Calculated properties

Formula, Space group, Functional, Result
Y2CrZnC, P4/mmm, DFT (r2SCAN), per-atom electron population of the occupied C(2p) states 3.4; occupied C 2p band center relative to the Fermi level -3.15 eV
NaLiAlF5, C2/c, DFT (r2SCAN), "per-atom electron population of the occupied Al(3p) states 0.5; aluminum 3p band centre (filled states only, valence band top at zero) -3.03 eV; per-atom electron population of the occupied F(2p) states 5.7; fluorine 2p band centre (filled states only, valence band top at zero) -1.57 eV"
MnNi2Pt3, Cmmm, DFT (r2SCAN), per-atom electron population of the occupied Mn(3d) states 5.5; occupied Mn 3d band center relative to the Fermi level -3.07 eV; per-atom electron population of the occupied Ni(3d) states 8.7; occupied Ni 3d band center relative to the Fermi level -2.08 eV; per-atom electron population of the occupied Pt(5d) states 9.0; occupied Pt 5d band center relative to the Fermi level -3.64 eV
C6H4ClCu2N5, Cc, r2SCAN+rVV10, "per-atom electron population of the occupied Cu(3d) states 9.7; copper 3d band centre (filled states only, valence band top at zero) -0.96 eV; per-atom electron population of the occupied C(2p) states 2.4; carbon 2p band centre (filled states only, valence band top at zero) -6.11 eV; per-atom electron population of the occupied N(2p) states 3.1; nitrogen 2p band centre (filled states only, valence band top at zero) -5.78 eV"